Simulation summary

Crystal & Symmetry & Theory & Remark & Result \\
\hline
NbLaPb$_2$O$_6$ & #12 & MACE-MPA-0 (machine-learned potential) & - & arithmetic mean of the Voigt and Reuss shear moduli 38.07 GPa; polycrystalline Young's modulus (Hill) 101.0 GPa; polycrystalline Poisson's ratio ν (Hill average) 0.327; polycrystalline longitudinal sound velocity 4.369 km s⁻¹; transverse sound velocity v$_t$ of the polycrystalline aggregate 2.217 km s⁻¹; θ$_D$ from elastic constants 294.1 K \\
PbAuAgO$_2$ & #15 & GGA-PBEsol & without LO-TO splitting & highest optical phonon frequency at Γ 529 cm-1 \\
Cu$_2$BaSi & #160 & vdW-DF2 & - & D(E) averaged from about 0.2 eV below to about 0.2 eV above E$_F$ 0.494 states/eV per atom; average electron speed at the Fermi level 4.637 10⁵ m/s \\
Al$_4$Ni$_3$Ru$_2$Nb & #99 & GGA-PBEsol & - & optical reflectivity at a wavelength of 589 nm 49.64 %; n(589 nm) 2.995; k (589 nm) 2.798; n(193 nm) 1.619; k (193 nm) 2.177 \\